DFT results

When cubic GaAgRhIr (F-43m) is calculated with DFT (PBEsol), the bulk modulus is 218 GPa.
We ran PET-OMat-S (machine-learned potential) on MnCo2Al3 (P4/mmm) and found that its bulk modulus is 158 GPa.
We ran DFT (PBEsol) on orthorhombic Ru2V (Immm) and found that its bulk modulus is 291 GPa.
When trigonal HfY2N3 (P-3m1) is calculated with DFT (PBEsol), the bulk modulus is 206 GPa.
When tetragonal In2Au2Ba (I4/mmm) is calculated with DFT (PBEsol), the bulk modulus is 66 GPa.
We ran PET-OMAD-S (machine-learned potential) on trigonal MgAs2O6 (P-31m) and found that its bulk modulus is 138 GPa.
When tetragonal CdSr2Ba (I4/mmm) is calculated with PET-OMat-S (machine-learned potential), the bulk modulus is 13 GPa.
When rhombohedral Li2CsP (R-3m) is calculated with DFT (PBEsol), the bulk modulus is 23 GPa.
We ran HSE06 hybrid DFT on orthorhombic ordered Si0.5Ge0.125Sn0.375 (Cmm2) and found that its bulk modulus is 69 GPa.
When V4Au3 (P6/mmm) is calculated with DFT (PBEsol), the bulk modulus is 185 GPa.
When orthorhombic W4TaAl (Cmmm) is calculated with PET-OMAD-S (machine-learned potential), the bulk modulus is 230 GPa.
We ran PET-OMAD-S (machine-learned potential) on tetragonal GaSc6N7 (I4/mmm) and found that its bulk modulus is 192 GPa.
When hexagonal AgBa2LiP2 (P-6m2) is calculated with DFT (PBEsol), the bulk modulus is 51 GPa.
We ran PET-OMat-S (machine-learned potential) on rhombohedral LuKO2 (R3m) and found that its bulk modulus is 83 GPa.
When rhombohedral TiHf2N2 (R-3m) is calculated with HSE06 hybrid DFT, the bulk modulus is 221 GPa.
When cubic ZrAg3LiSe4 (P-43m) is calculated with LDA+U, the bulk modulus is 41 GPa.